First-principles data

Compound & Symmetry & System & Method & Remark & Mean phonon-defect scattering rate from the mass change alone (1 THz) [ns⁻¹] \\
\hline
β-Ga$_{2}$O$_{3}$ & No. 12 & Nb$_{\mathrm{Ga}}$ center, on the octahedral Ga site, q = +1, 1 unpaired e⁻, free-carrier scattering neglected, N$_{d}$ = 1×10²⁰ cm⁻³ & HSE06 (partly with r2SCAN force constants) + T-matrix and Boltzmann transport & the same calculation in r2SCAN missed its lab check on dopants that give free carriers; leaves out scattering by the defect's spin or reorientation; the longest shear waves are probably too slow & 0.0091 \\